Simulation summary

ZnWO4 (C2/c, No. 15), atomically thin sheet, 2L by rVV10 → conduction band minimum below the vacuum level 4.49 eV